DFT results

| formula | space group | case | theory | remark | resistivity from phonons at 300 K (in the basal plane) [μΩ cm] | resistivity from phonons at 300 K (along c) [μΩ cm] | electron-phonon coupling constant λ | electrons' mean free path at 300 K [nm] | lab value |
|---|---|---|---|---|---|---|---|---|---|
| ordered TiIn0.5Al0.5 | P4/mmm, No. 123 | - | r²SCAN | - | 14.37 | 73.54 | 0.295 | 6.390 | - |
| BaAu2Ga | R-3m, No. 166 | - | r²SCAN | - | 18.01 | 188.0 | 0.694 | 5.767 | - |
| AuCu | I41/amd, No. 141 | - | r²SCAN | - | 3.508 | 2.834 | 0.192 | 27.47 | AuCu (Fm-3m): resistivity = 14 μΩ cm (atomically disordered) |
| Zr3Au2In | P4/mmm | - | r²SCAN | - | 33.17 | 39.43 | 0.723 | 3.594 | - |
| Ag2ScSn | P4/mmm | - | r²SCAN | - | 17.32 | 13.53 | 0.336 | 8.478 | - |
| NbPdGa | P63/mmc | - | r²SCAN | - | 59.21 | 18.75 | 0.689 | 3.208 | - |
| RhPt | P4/mmm | - | GGA-PBEsol | - | 6.325 | 5.792 | 0.442 | 6.086 | - |
| YTi3Al8 | R3m, No. 160 | - | GGA-PBEsol | doubtful | 44.12 | 49.42 | 0.160 | 7.272 | - |
| ZrPt2Cu | I4/mmm, No. 139 | using the TiPt2Cu cell parameters | GGA-PBEsol | - | 10.33 | 4.428 | 0.157 | 17.88 | - |
| ZnSc4Zr | P4/mmm | - | r²SCAN | - | 78.96 | 107.5 | 0.577 | 2.480 | - |
| CaLaZn | I4mm, No. 107 | - | r²SCAN | - | 78.58 | 316.3 | 0.682 | 2.378 | - |
| Rh4TiAl5 | P4/mmm, No. 123 | using the Rh4CuAl5 cell parameters | r²SCAN | - | 13.14 | 20.10 | 0.177 | 19.83 | - |